Formula	Space group	Case	Theory	Remark	Result
ordered Ga0.25Al0.75As	Amm2	-3% [100] uniaxial strain	PBEsol	-	E_strain 7.336 meV per atom; σ_uniaxial (tensile > 0) -3.467 GPa
Bi2InAgO7	I-4m2	P = 2.5 GPa	PBE	-	D(E) averaged from about 0.4 eV below to about 0.4 eV above EF 0.194 states/eV per atom
YN	P4/nmm	-	PBEsol	-	ΔE relative to the B1 phase 490.4 meV per atom
GeSi3	P3m1	at 1.5 GPa	LDA	-	volume 19.7 Å3/atom
Se	C2/m	-	PBE+rVV10L	doubtful: the k-mesh, or the interpolation on it, may be too coarse	D(E) averaged from about 0.2 eV below to about 0.2 eV above EF 0.150 states/eV per atom
Pb3SiGe4	P-43m	at the lattice parameters of Sn3SiGe4	PET-MAD-S 1.6 (machine-learned potential)	-	shear modulus (VRH average) 21.85 GPa; E_VRH 59.43 GPa; C11 91.20 GPa; C12 60.65 GPa; C44 27.77 GPa
InI	Fm-3m	-	r²SCAN	-	energy relative to the Cmcm phase 35.75 meV per atom
WNbS3Te	P3m1	biaxially strained by -1% in the (0001) plane	rev-vdW-DF2	-	D(E) averaged from about 0.2 eV below to about 0.2 eV above EF 0.556 states/eV per atom
NiPtSi2	Pmn21	+2.25% strain along the [010] axis, no transverse cell relaxation	PBE	-	computed band gap 0.00 eV
CuAu-ordered InGaSb2	P-4m2	-	r²SCAN	-	volume 31.7 Å3/atom
ordered Sn0.5Ge0.5	F-43m	biaxially strained by -1.5% in the (001) plane	RPBE	-	volume 30.5 Å3/atom
BaPdZnAs2	C2/m	+1.6% biaxial strain in the (001) plane	PBE	-	unit cell dimension a 13.23 Å; lattice constant b 4.363 Å; c-axis length 8.578 Å; mass density 6.564 g/cm3; ⟨dNN⟩ 2.739 Å; d_min(As–first shell) 2.537 Å